According to r2SCAN+rVV10, monoclinic ScLi₃I₆ (C2) has a mean electron mass of 3.50 m_e.
According to r2SCAN+rVV10, C17H17N3O4 (P1) has a mean electron mass of 6.10 m_e.
According to r2SCAN+rVV10, monoclinic AgYSr₂Se₄ (P2/m) has a mean electron mass of 0.47 m_e.
According to r2SCAN+rVV10, GaBrCl (C2/m) has a mean electron mass of 0.47 m_e.
According to DFT (r2SCAN), RbLi2Be2F7 (P21/c) has a mean electron mass of 0.63 m_e.
According to DFT (r2SCAN), BaV2TeO8 (C2/m) has a mean electron mass of 1.20 m_e.
At the r2SCAN+rVV10 level, K4Au6S5 (P-62c) shows a mean electron mass of 0.32 m_e.
According to DFT (r2SCAN), LiPbClF2 (Cmcm) has a mean electron mass of 1.10 m_e.
According to r2SCAN+rVV10, trigonal PuNaRbBr₆ (P3̄1c) has a mean electron mass of 38.00 m_e.
At the r2SCAN+rVV10 level, tetragonal GdPmO₂I₂ (P4mm) shows a mean electron mass of 46.00 m_e.
At the r2SCAN+U level, monoclinic MnH₂Se₂O₈ (P2₁/c) shows a mean electron mass of 0.59 m_e.
At the DFT (r2SCAN) level, LaNb(PO4)2(SO4) (Cc) shows a mean electron mass of 6.60 m_e.
According to DFT (r2SCAN), trigonal CoAcIO₆ (P312) has a mean electron mass of 1.70 m_e.
According to r2SCAN+rVV10, Cs2HgI4 (P21/m) has a mean electron mass of 0.56 m_e.
At the r2SCAN+rVV10 level, monoclinic AmNaRb₂Cl₆ (C2/m) shows a mean electron mass of 27.00 m_e.
According to DFT (r2SCAN), orthorhombic Ir₂TaYSb₂ (Pmn2₁) has a mean electron mass of 0.78 m_e.
According to r2SCAN+U, orthorhombic NiDy₂BaO₅ (Immm) has a mean electron mass of 0.77 m_e.
At the DFT (r2SCAN) level, monoclinic WAgBa₂O₆ (C2/m) shows a mean electron mass of 1.50 m_e.
According to DFT (r2SCAN), orthorhombic MoK₃N₃ (Cmcm) has a mean electron mass of 0.57 m_e.
At the DFT (r2SCAN) level, trigonal RbInMo₂O₈ (rubidium indium molybdate) (P3̄m1) shows a mean electron mass of 4.70 m_e.
At the r2SCAN+U level, SrMnF5 (C2/c) shows a mean electron mass of 8.50 m_e.
At the r2SCAN+U level, CaFeSnF6 (P42nm) shows a mean electron mass of 1.40 m_e.
At the r2SCAN+rVV10 level, orthorhombic ZnGdFrTe₃ (Cmcm) shows a mean electron mass of 1.60 m_e.
According to r2SCAN+rVV10, C4H5O3F3 (P-1) has a mean electron mass of 13.00 m_e.